| crystal | space group | system | method | remark | result |
|---|---|---|---|---|---|
| Cd2PtY3 | P-3m1 | - | TM | - | electronic density of states near the Fermi level (within about 0.2 eV) 0.639 states/eV per atom |
| NbNi2Pt3Al2 | P3m1 | - | DFT-r2SCAN | - | electronic density of states near the Fermi level (within about 0.2 eV) 0.498 states/eV per atom |
| C14H16N2Se6 | P-1 | under an applied pressure of 4 GPa | LAK | - | directional harmonic mean hole mass ⟨1/mh*⟩⁻¹ 1.837 m_0 |
| C3H3BrO2 | Cmc2_1 | under an applied pressure of 3 GPa | HSE06+BSE | - | median photon energy of the optical transitions 7.816 eV |
| Cd2RaP2 | P-3m1 | - | TM | - | cell volume per atom 26.0 Å³ per atom |
| Zn6NbMn | P4/mmm | - | DFT-PBEsol | - | aggregate shear-wave velocity VS 2.985 km s⁻¹; ΘD (elastic) 412.2 K |
| FeCo8 | I4/mmm | - | DFT-PBEsol | without LO-TO splitting | highest optical phonon frequency at Γ 275 cm⁻¹ |
| BaPd2Sb2 | I4/mmm | - | SG4 | - | enthalpy of formation -0.81 eV per atom |
| ordered GeSe0.5Te0.5 | Cm | (001) biaxial strain, ε = +3% | DFT (LDA) | - | cell volume per atom 24.1 Å³ per atom |
| Fe6CoPtNi4 | Amm2 | - | PET-OMat-S (machine-learned potential) | - | bulk modulus 168 GPa |
| V5Te4 | I4/m | sheared by +0.75% between the [001] and [110] axes | DFT-r2SCAN | doubtful: the cells may be in different spin or electronic states, so their differences needn't come from the stated change | electronic density of states near the Fermi level (within about 0.2 eV) 0.411 states/eV per atom; spin polarization ratio near the Fermi energy -18.12 %; max. atomic spin moment ms 1.676 Bohr magnetons |
| BiSr2I | R-3m | P2/m ordering, 50% unlike pairs | DFT-r2SCAN | - | energy relative to the ordered R-3m structure 0.000 meV/atom |